| Crystal | Space group | System | Method | Remark | Result |
|---|---|---|---|---|---|
| Si/Ti-terminated C54-TiSi$_2$(131) (axes a < b < c) with adsorbed cyclo[CH(SiI$_3$)CHCHCHCH] | - | - | optB88-vdW//rev-vdW-DF2 | the same calculation in rev-vdW-DF2 missed its lab check; some starts fell apart, so it may be short-lived | energy of adsorption (negative = exothermic) -2.41 eV; formation energy (gas-phase reference states: HI, SiH$_4$, CH$_4$, H$_2$) 1.31 eV |
| isolated Ti adatom on single-layer hexagonal BN | - | - | transition-state theory on r²SCAN+rVV10 | this method missed its lab check on barriers | single-path hopping rate in the most favourable direction at 25 °C 2.9e+09 s⁻¹; single-path hopping rate in the most favourable direction at 100 °C 1.3e+10 s⁻¹; single-path hopping rate in the most favourable direction at 250 °C 7.3e+10 s⁻¹; single-path hopping rate in the most favourable direction at 400 °C 1.9e+11 s⁻¹ |
| Mo(C$_6$H$_6$)$_2$_ad on the Si termination of tetragonal MoSi$_2$(112) already bearing Mo adatoms at an areal density of 19.4 nm⁻² | - | 1.65 nm² cell | rev-vdW-DF2 | the surface itself rearranges; an adsorbed state may be short-lived | net Bader charge of the adsorbate -2.13 e; adsorption-induced work function change -0.54 eV; upper end of the adsorbate's harmonic vibrational spectrum 3068 cm-1 |
| polar orthorhombic (Pca21) Hf$_{0.25}$Zr$_{0.75}$O$_2$ with Ge on 3.12% of the cation sites | - | stress-free, one quasi-random Zr24Hf7GeO64 cell, uniform polarization reversal with the polar and spacer layers swapping roles | r²SCAN+rVV10 | another path to the same state is lower | volume per cation at the transition state 35.88 Å3; theoretical energy band gap (at the transition state) 4.68 eV |
| the aqueous cleavage of the Si-O bond of Si(OH)3-OH by acid hydrolysis with H3O⁺ | - | 4 further explicit waters, etchant at 1 mol/L, associative path | DLPNO-CCSD(T)/CBS//B3LYP-D4 plus ωB97M-V/SMD solvation | this method missed its lab check; in ωB97M-V/SMD it lies below a neighboring minimum, so is no barrier from that side; probably too high, as the hydronium must stay beside the bond | activation free energy ΔG‡ from the isolated reactants to TS1 at 25 °C (H transfer with formation of the Si-O bond) 65.9 kJ/mol |
| the (30-31)[1-210] symmetric tilt grain boundary in hcp Hf | - | - | RPBE | not checked against measurements | work of separation 2.91 J m-2 |
| Sn at the Σ3(111)[1$\bar{1}$0] coherent twin boundary in fcc Ir | - | 1.3 solute atoms per nm² | RPBE | the same calculation in r2SCAN missed its lab check | segregation energy at the most favorable segregation site, referenced to the lowest-energy bulk Ir site (negative means segregation is favorable) -0.10 eV |
| amorphous oxide of Ga and Zn in the atomic ratio 5:1 | - | O atom (bonded to 3 Ga; 3.41 Å from the defect) at an O vacancy (charge +2; the missing O was bonded to 3 Ga; nearest metals Ga at 1.5 Å, Ga at 2.0 Å, Ga at 2.8 Å, Ga at 3.0 Å and Ga at 3.4 Å) | HSE06 on r²SCAN geometries | such values missed their lab check; a learned potential made the glass; the sign means little, as η is near 1 | NQCC C_Q for ¹⁷O 4.01 MHz |
| amorphous InGaZnO$_4$ quenched at 270 K/ps | - | O atom (bonded to 2 In and 1 Ga; 3.28 Å from the defect) at an O vacancy with one H 3.0 Å away (charge -1; as H on metal; the missing O was bonded to 1 In, 1 Ga and 1 Zn; the metals nearest to the vacant site are Zn at 1.6 Å, In at 2.0 Å, Ga at 2.5 Å, Zn at 3.1 Å and Zn at 3.5 Å) | r2SCAN meta-GGA | not checked against measurements; a learned potential made the glass; it may ionize in a larger cell; metals trap two of the electrons, and in HSE06 such forms are almost never as stable as charge +1; includes a lasting rearrangement of the glass; without the cell's charged background, about 0.2 eV higher per unit of positive charge; with the core hole its sign may differ | initial-state chemical shift of the O 1s binding energy from its mean in the defect-free film 0.10 eV; O 1s binding energy shift without final-state effects, relative to the same atom in the absence of the defect 0.30 eV |
| reaction Zr(N(CH3)2)3(Cp)* + H* → Zr(N(CH3)2)3* + CpH* on Al-terminated D023-ZrAl3(110) | - | - | harmonic transition-state theory on optB88-vdW//rev-vdW-DF2 | the same calculation in rev-vdW-DF2 missed its lab check on barriers; a lower path, on which other bonds change too, may exist | log10 of the reverse rate constant in s⁻¹ at 300 °C, per site at unit coverages -3.4 |
| amorphous oxide of In and Ga in the atomic ratio 1:5 | - | O atom (neighbours Ga at 1.85 Å (which has 4 O), Ga at 1.87 Å (4 O), Ga at 2.04 Å (5 O); 2.33 Å from the defect) at interstitial H (charge -1; as H on metal; nearest metals Ga at 1.5 Å, Ga at 2.7 Å, Ga at 2.9 Å, In at 3.2 Å and Ga at 3.3 Å) | LAK ΔSCF on r²SCAN geometries | not checked against measurements; a learned potential made the glass; usually not the lowest form at this charge; includes a lasting rearrangement of the glass; without the cell's charged background, about 0.2 eV higher per unit of positive charge | ΔBE(O 1s) relative to the O mean in the defect-free film -0.23 eV |
| dissociation of adsorbed CH$_2$C into adsorbed CHC and H on Rh(100) | - | - | harmonic transition-state theory on optB88-vdW//rev-vdW-DF2 | the same calculation in rev-vdW-DF2 missed its lab check on barriers | log10 k$_f$(200 °C) in s⁻¹ 8.3; log10 k$_f$(300 °C) in s⁻¹ 9.2; log10 k$_f$(400 °C) in s⁻¹ 9.8; log10 of the reverse rate constant in s⁻¹ at 300 °C, per site at unit coverages 6.9 |
| diamond cubic silicon | Fd$\bar{3}$m | Au substitutional neighboring vanadium in an interstitial position, net spin 2 μB at charge +2 and 1 μB at charge +1 | HSE06 hybrid DFT | may be a broken-symmetry spin state | ΔQ in the one-dimensional configuration coordinate diagram (+2/+1) 1.30 amu^½ Å; largest atomic displacement between the +2 and +1 charge states 0.09 Å |
| hydroxylated monoclinic HfO2(-111), with 2.3 terminal OH and 2.3 bridging OH per nm² | - | band of the wag of CH2 bonded to C and Ga (mixed with the rock of CH3 bonded to C; 2 modes per cell) at the reacting site after the step O-H* + GaEt3 → O-GaEt2* + C2H6, 1.3 nm² cell | DFT (PBEsol) | not checked against measurements; the product may have lower forms; rough, from few k-points | infrared band strength per cell, summed over the two in-plane axes 1.5 km/mol |
| stack of two α-In$_2$Se$_3$-type In$_2$S$_3$ quintuple layers in the AcBbA BcCaB configuration with their tetrahedrally coordinated sides toward the van der Waals gap | - | under a vertical pressure of 4 GPa, sites lettered from the bottom, anions in capitals | rev-vdW-DF2 | not checked against measurements; a layer's own planes slip at some shifts, so it may keep its form only by symmetry | vacuum-aligned VBM (upper-side vacuum) -7.222 eV; CB edge position vs. top vacuum level -6.297 eV |
| O diffusion along the Σ3 (112)[1-10] symmetric tilt grain boundary in bcc Ta | - | - | RPBE | the same calculation in r2SCAN missed its lab check | interstitial O migration energy along [1$\bar{1}$0] 1.29 eV; interstitial O migration energy along [11$\bar{1}$] 1.27 eV |